First-principles data

| crystal | method | remark | result |
|---|---|---|---|
| NbRuSb(110) [F-43m]/silicon(110) [Fd-3m] heterojunction | r²SCAN+rVV10 with HSE06 band edges | - | valence band offset (NbRuSb relative to Si) -0.337 eV; conduction band offset (NbRuSb relative to Si) -0.460 eV |
| R-3m Bi2Se3(0001) on P-3m1 CaMg2N2(0001) | r²SCAN+rVV10 with HSE06 band edges | - | valence band offset (Bi2Se3 relative to CaMg2N2) -0.959 eV; conduction band offset (Bi2Se3 relative to CaMg2N2) -4.04 eV |
| In0.5625Ga0.4375As/In0.6875Ga0.3125As0.5P0.5 on InP(001) | HSE06 + SOC | - | conduction band offset (In0.6875Ga0.3125As0.5P0.5 relative to In0.5625Ga0.4375As) 0.165 eV; valence band offset (In0.5625Ga0.4375As relative to In0.6875Ga0.3125As0.5P0.5) 0.180 eV; computed band gap Eg of In0.5625Ga0.4375As 0.601 eV; computed band gap Eg of In0.6875Ga0.3125As0.5P0.5 0.945 eV |
| strontium sulfide (100) [Fm-3m] deposited on Ga2AsP(100) [P-4m2] [zincblende (110)] | r²SCAN+rVV10 | - | work of separation (WoS) 0.410 J/m2; shortest distance across the interface 2.41 Å; potential step due to the interface dipole -1.59 eV |
| Sb2TeSe2(0001) [R3m]/germanium monosulfide (001) [Pnma] heterojunction | r²SCAN+rVV10 with HSE06 band edges | - | valence band offset (Sb2TeSe2 relative to GeS) -0.0891 eV; conduction band offset (Sb2TeSe2 relative to GeS) -1.27 eV |
| F-43m GaN(110) on F-43m VFeSb(110) | r²SCAN+rVV10 with HSE06 band edges | - | valence band offset (GaN relative to VFeSb) -1.49 eV; conduction band offset (GaN relative to VFeSb) 0.0650 eV |
| cadmium telluride (110) [F-43m]/InGaSb2(100) [P-4m2] [zincblende (110)] heterojunction | r²SCAN+rVV10 with HSE06 band edges | - | valence band offset (CdTe relative to InGaSb2) -0.866 eV; conduction band offset (CdTe relative to InGaSb2) 0.313 eV |
| cadmium bromide/W0.5Mo0.5S2 vdW heterojunction | r²SCAN+rVV10 | - | adhesion energy 13.0 meV Å⁻²; interlayer spacing 3.46 Å; interface dipole barrier -0.0587 eV |
| PtCoO2(0001) [R-3m] deposited on CaZnF4(112) [I4_1/a] | r²SCAN+rVV10 | - | shortest distance across the interface 2.01 Å; potential step due to the interface dipole 0.409 eV |
| niobium nitride (10-10) [P-6m2] deposited on lithium sulfide (110) [Fm-3m], lattice match 2 | r²SCAN+rVV10 with HSE06 band edges | this method failed a lab check: a barrier's change between two metals on one substrate | n-type SBH 3.15 eV; p-type SBH 1.17 eV |
| palladium(100) [Fm-3m] deposited on indium vanadate (011) [Cmcm] | r²SCAN+rVV10 with HSE06 band edges | this method failed a lab check: a barrier's change between two metals on one substrate | n-type SBH 1.34 eV; p-type SBH 3.30 eV |
| hafnium(10-10) [P6_3/mmc] deposited on YZn(110) [Pm-3m], lattice match 2 | r²SCAN+rVV10 | - | work of separation (WoS) 2.77 J/m2; shortest distance across the interface 2.72 Å; contact potential difference Φ(Hf) − Φ(YZn) 0.161 eV |